orthorhombic NiVSe4 (space group #65) (pressure: 5 GPa) was studied in LDA, where its lattice constant a equals 7.809 Å, its lattice constant b equals 7.965 Å, its lattice constant c equals 3.428 Å, its density equals 6.629 g/cm³, its mean distance to the nearest neighbour equals 2.324 Å and its mean distance from the Ni site to its 6 nearest neighbours equals 2.317 Å.

orthorhombic VNbO4 (space group #65) (-2% [100] uniaxial strain) was studied in PBEsol, where its lattice constant a equals 6.437 Å, its lattice constant b equals 6.642 Å, its lattice constant c equals 2.989 Å, its density equals 5.401 g/cm³, its mean distance to the nearest neighbour equals 1.963 Å and its shortest distance from Nb to its first shell of neighbours equals 1.966 Å.

TiSiO4 (space group Cmmm) (+2% uniaxial strain along [001]) was studied in PBE, where its lattice constant a equals 6.240 Å, its lattice constant b equals 6.337 Å, its lattice constant c equals 2.861 Å, its density equals 4.108 g/cm³, its mean distance to the nearest neighbour equals 1.843 Å and its shortest distance from Si to its first shell of neighbours equals 1.811 Å.

orthorhombic SnSiO4 (space group #47) was studied in PBE, where its lattice constant a equals 2.972 Å, its lattice constant b equals 6.431 Å, its lattice constant c equals 6.551 Å, its density equals 5.591 g/cm³, its mean distance to the nearest neighbour equals 1.895 Å and its shortest distance from Sn to its first shell of neighbours equals 1.975 Å.

Within PBE, monoclinic Na2AgBi3S6 (space group #12) (-1% biaxial strain parallel to (001)) is found to have a lattice constant a of 20.76 Å, a lattice constant b of 4.013 Å, a lattice constant c of 7.194 Å, a density of 5.698 g/cm³, a mean distance to the nearest neighbour of 2.801 Å and a shortest distance from Na to its first shell of neighbours of 2.860 Å.

Within PBE+D3(BJ), trigonal NbSSe (space group #156) (+0.8% biaxial strain parallel to (0001)) is found to have a lattice constant a of 3.384 Å, a lattice constant c of 23.58 Å, a density of 5.791 g/cm³, a mean distance to the nearest neighbour of 2.522 Å, a shortest distance from S to its first shell of neighbours of 2.465 Å and a longest distance from S to its first shell of neighbours of 2.483 Å.

hexagonal Mn3B3C (space group #194) was studied in PBE, where its lattice constant a equals 3.457 Å and its lattice constant c equals 14.34 Å.

beta-Ge3N4 (space group P63/m) (+3% uniaxial strain along [0001]) was studied in PBEsol, where its lattice constant a equals 8.040 Å, its lattice constant c equals 3.191 Å, its density equals 5.092 g/cm³, its mean distance to the nearest neighbour equals 1.850 Å, its shortest distance from Ge to its first shell of neighbours equals 1.843 Å and its longest distance from Ge to its first shell of neighbours equals 1.871 Å. In the lab, unstrained Ge3N4 (phase not stated) shows a density of 5.25 g/cm³ (300 K). In the lab, unstrained Ge3N4 (β, P63/m) shows a = 8.038, c = 3.074 Å.

Within PBEsol, Ge5Si7 (space group P3m1) is found to have a lattice constant a of 3.898 Å, a lattice constant c of 19.33 Å, a density of 3.654 g/cm³, a mean distance to the nearest neighbour of 2.388 Å, a shortest distance from Si to its first shell of neighbours of 2.367 Å and a longest distance from Si to its first shell of neighbours of 2.417 Å.

Sn3Ge5 (space group Pm) was studied in PBEsol, where its lattice constant a equals 7.340 Å, its lattice constant b equals 4.244 Å, its lattice constant c equals 13.91 Å, its density equals 5.512 g/cm³, its mean distance to the nearest neighbour equals 2.565 Å and its β of the conventional cell equals 90.06 °.

Within PBEsol, orthorhombic WMo (space group #67) (-0.8% biaxial strain parallel to (001)) is found to have a lattice constant a of 3.114 Å, a lattice constant b of 4.410 Å, a lattice constant c of 8.960 Å, a density of 15.10 g/cm³, a mean distance to the nearest neighbour of 2.699 Å and a shortest distance from W to its first shell of neighbours of 2.699 Å.

Within PBE+D3(BJ), WMoS2Se2 (space group Pm) is found to have a lattice constant a of 5.576 Å, a lattice constant b of 3.219 Å, a lattice constant c of 6.455 Å, a density of 7.510 g/cm³, a mean distance to the nearest neighbour of 2.445 Å and a β of the conventional cell of 106.7 °.

calcite-type iron borate (+0.8% [0001] uniaxial strain) was studied in r2SCAN (remark: not the ground state), where its lattice constant a equals 4.637 Å, its lattice constant c equals 14.60 Å, its density equals 4.202 g/cm³, its mean distance to the nearest neighbour equals 1.511 Å, its shortest distance from O to its first shell of neighbours equals 1.379 Å and its longest distance from O to its first shell of neighbours equals 1.379 Å. In the lab, unstrained FeBO3 (calcite type, R-3c) shows a = 4.628, c = 14.488 Å (298 K, X-ray powder diffraction). In the lab, unstrained FeBO3 (trigonal, R-3c) shows a density of 4.28 g/cm³ (298 K, X-ray density).

V2N3 (space group P-3m1) was studied in PBEsol, where its lattice constant a equals 2.780 Å, its lattice constant c equals 6.195 Å, its density equals 5.762 g/cm³ and its mean distance to the nearest neighbour equals 1.740 Å.

Within PBEsol, tetragonal PZT 50/50 (Pb2ZrTiO6) (space group #99) (+0.8% biaxial strain parallel to (001)) is found to have a lattice constant a of 4.026 Å, a lattice constant c of 8.315 Å, a density of 8.002 g/cm³, a mean distance to the nearest neighbour of 2.073 Å, a shortest distance from O to its first shell of neighbours of 1.779 Å and a longest distance from O to its first shell of neighbours of 2.059 Å.

Within PBEsol, AgPd6AuSn4 (space group C2/m) (-1% biaxial strain in the (001) plane) is found to have a lattice constant a of 13.65 Å, a lattice constant b of 4.504 Å, a lattice constant c of 7.934 Å, a density of 11.65 g/cm³, a mean distance to the nearest neighbour of 2.704 Å and a shortest distance from Ag to its first shell of neighbours of 2.816 Å.

orthorhombic Ni2GeSi (space group #31) (+1% biaxial strain parallel to (001)) was studied in PBEsol, where its lattice constant a equals 3.396 Å, its lattice constant b equals 5.310 Å, its lattice constant c equals 5.585 Å, its density equals 7.192 g/cm³, its mean distance to the nearest neighbour equals 2.303 Å and its shortest distance from Si to its first shell of neighbours equals 2.261 Å.

hexagonal HfMnPt (space group #190) was studied in PBE, where its lattice constant a equals 7.136 Å and its lattice constant c equals 7.086 Å.

tetragonal CrTaN2 (space group #123) (FM) was studied in PBE, where its lattice constant a equals 3.064 Å, its lattice constant c equals 4.264 Å, its density equals 10.83 g/cm³ and its mean distance to the nearest neighbour equals 2.132 Å.

Within PBE, orthorhombic SrAl2HfO6 (space group #44) (+0.8% biaxial strain parallel to (001)) is found to have a lattice constant a of 5.420 Å, a lattice constant b of 7.569 Å, a lattice constant c of 5.227 Å, a density of 6.444 g/cm³, a mean distance to the nearest neighbour of 1.973 Å and a shortest distance from Sr to its first shell of neighbours of 2.319 Å.

Within PBE, tetragonal InGaAl2P4 (space group #111) (-1.2% [001] uniaxial strain) is found to have a lattice constant a of 5.644 Å, a lattice constant c of 5.533 Å, a density of 3.415 g/cm³, a mean distance to the nearest neighbour of 2.411 Å, a shortest distance from In to its first shell of neighbours of 2.534 Å and a longest distance from In to its first shell of neighbours of 2.534 Å.

Ba3ZrTi2O9 (space group P4mm) was studied in PBEsol, where its lattice constant a equals 4.064 Å, its lattice constant c equals 12.17 Å, its density equals 6.138 g/cm³, its mean distance to the nearest neighbour equals 2.151 Å, its shortest distance from O to its first shell of neighbours equals 1.873 Å and its longest distance from O to its first shell of neighbours equals 2.069 Å.

monoclinic WMo3Te8 (space group #6) (-1.5% biaxial strain parallel to (001)) was studied in PBE+D3(BJ), where its lattice constant a equals 6.215 Å, its lattice constant b equals 3.416 Å, its lattice constant c equals 13.55 Å, its density equals 8.636 g/cm³, its mean distance to the nearest neighbour equals 2.723 Å and its shortest distance from Mo to its first shell of neighbours equals 2.691 Å.

Ge2STe (space group Pm) was studied in PBEsol, where its lattice constant a equals 4.175 Å, its lattice constant b equals 3.963 Å, its lattice constant c equals 5.819 Å, its density equals 5.270 g/cm³, its mean distance to the nearest neighbour equals 2.559 Å and its β of the conventional cell equals 93.67 °.